Computed values

| Formula | Symmetry | System | Method | Ionization potential [eV] |
|---|---|---|---|---|
| Sn3O4 | P21/c | sheet, 2 layers | r2SCAN+D3(BJ) | 5.28 |
| MgZn2Te3 | I-4m2 | (100) surface, 4.4 Å film | hybrid DFT (HSE06) | 6.08 |
| KTlCl4 | I41/a | (001) surface, 7.5 Å film | HSE12s | 8.83 |
| TlZnCl3 | C2/m | (001) surface, 4.9 Å film | HSE12 | 8.05 |